Task: estimate the r²SCAN+rVV10 result for the reaction RuCp2 → Ru(C5H5)* + C5H5* (RuCp2 = bis(cyclopentadienyl)ruthenium) on non-crystalline HfO$_2$ with 6.7 surface OH groups per square nanometer (in-plane cell area 1.19 nm²) (remark: crowded by its periodic images; one patch of a glass that a learned potential made; the saddle covers only part of the step; the saddle may be that of another motion).
Answer: Bader atomic charge of the Hf atom taking part in the reaction, at the transition state 2.68 e, Bader atomic charge of the O atom taking part in the reaction, at the transition state -1.23 e and Bader atomic charge of the Ru atom taking part in the reaction, at the transition state 0.82 e

Q: What does r²SCAN+rVV10 give for the reaction O-H* + Hf(OtBu)4 → O-Hf(OtBu)3* + tBuOH (Hf(OtBu)4 = tetrakis(tert-butoxo)hafnium) at a full inhibitor layer of trimethoxy(propyl)silane (bound by Si(nPr)(OMe)3 + H* → SiC5H13O2* + CH4O; 2.8 per nm²), less one molecule per cell, on non-crystalline SiO$_2$ with 4.1 surface OH groups per square nanometer (in-plane cell area 1.45 nm²) (remark: one patch of a glass that a learned potential made; the slab has a lower form)?
A: The Bader atomic charge of the Hf atom taking part in the reaction, at the transition state is 2.65 e.

Task: estimate the r²SCAN+rVV10 result for the reaction Hf(OiPr)4 → Hf(OiPr)3* + OiPr* (Hf(OiPr)4 = tetraisopropoxohafnium) on bare Ru(0001) (1.57 nm² cell) (remark: the saddle may be that of another motion).
Answer: Bader atomic charge of the Hf atom taking part in the reaction, at the transition state 2.29 e and Bader atomic charge of the O atom taking part in the reaction, at the transition state -1.09 e

Task: estimate the r²SCAN+rVV10 result for the reaction O-Hf(C5H5)(NMe2)2* + H2O → O-Hf(C5H5)(NMe2)(OH)* + HNMe2 (co-reactant's ligand exchange; following O-H* + HfCp(NMe2)3 → O-Hf(C5H5)(NMe2)2* + HNMe2; the grafted Hf is bonded to one O of the surface) on non-crystalline Ta$_2$O$_5$ with 4.7 surface OH per nm² (in-plane supercell area 1.27 nm²) (remark: one patch of a glass that a learned potential made).
Answer: Bader atomic charge Q(Hf) of the reacting atom in the transition-state structure 2.45 e and Bader atomic charge Q(N) of the reacting atom in the transition-state structure -1.22 e

Task: estimate the r²SCAN+rVV10 result for the reaction HfCp(NMe2)3 → Hf(C5H5)(NMe2)2* + NMe2* (HfCp(NMe2)3 = (cyclopentadienyl)tris(dimethylamido)hafnium) at a full inhibitor layer of HCOOH (bound by HCOOH → CHO2* + ½ H2; 6.7 per nm²), less one molecule per cell, on clean (111) facet of Cu (in-plane cell area 1.48 nm²) (remark: the inhibitors move aside, over an unknown barrier).
Answer: Bader atomic charge of the Hf atom taking part in the reaction, at the transition state 2.44 e and Bader atomic charge of the N atom taking part in the reaction, at the transition state -1.12 e

Q: What does r²SCAN+rVV10 give for the reaction N-H* + HfCp(NMe2)3 → N-Hf(C5H5)(NMe2)2* + HNMe2 (HfCp(NMe2)3 = (cyclopentadienyl)tris(dimethylamido)hafnium) on AlN(0001), with NH2 on three in four of the top Al atoms and NH3 on the rest (1.00 nm² cell) (remark: the polar slab has an unscreened field)?
A: The Bader atomic charge of the Hf atom taking part in the reaction, at the transition state is 2.40 e.

Task: estimate the r²SCAN+rVV10 result for the reaction N-H* + Hf(NMe2)4 → N-Hf(NMe2)3* + HNMe2 (Hf(NMe2)4 = tetrakis(dimethylamido)hafnium) at a full inhibitor layer of acetylacetone (enol) (bound by Hacac + NH2* → C5H7O2* + NH3; 3.4 per nm²), less one molecule per cell, on amorphous Si3N4 with 4.3 NH2 and 4.3 NH per nm² (1.16 nm² cell) (remark: one patch of a glass that a learned potential made; the slab has a lower form).
Answer: Bader atomic charge of the Hf atom taking part in the reaction, at the transition state 2.42 e

Task: estimate the r²SCAN+rVV10 result for the reaction HfCl4 → HfCl3* + Cl* at a full inhibitor layer of 3-hexyne (bound by hexyne → C6H9* + H*; 2.6 per nm²) on bare (001) face of TiSi$_2$ in the C54 structure (Strukturbericht notation) (in-plane cell area 1.57 nm²) (remark: an unconfirmed saddle; other bonds change too; the slab has a lower form).
Answer: Bader atomic charge of the Hf atom taking part in the reaction, at the transition state 2.10 e and Bader atomic charge of the Cl atom taking part in the reaction, at the transition state -0.67 e

Q: What does r²SCAN+rVV10 give for the reaction Hf(NMe2)4 → Hf(NMe2)3* + NMe2* (Hf(NMe2)4 = tetrakis(dimethylamido)hafnium) at a full inhibitor layer of trimethoxy(phenyl)silane (bound by SiPh(OMe)3 → SiC9H13O3* + ½ H2; 1.3 per nm²) on clean (110) facet of W (in-plane cell area 1.48 nm²)?
A: The Bader atomic charge of the Hf atom taking part in the reaction, at the transition state is 2.38 e and the Bader atomic charge of the N atom taking part in the reaction, at the transition state is -1.19 e.

Task: estimate the r²SCAN+rVV10 result for the reaction HfCl4 → HfCl3* + Cl* at a full inhibitor layer of 3-hexyne (bound by hexyne → C6H9* + ½ H2; 3.3 per nm²), less one molecule per cell, on bare Mo(110) (1.54 nm² cell).
Answer: Bader atomic charge of the Hf atom taking part in the reaction, at the transition state 1.99 e and Bader atomic charge of the Cl atom taking part in the reaction, at the transition state -0.65 e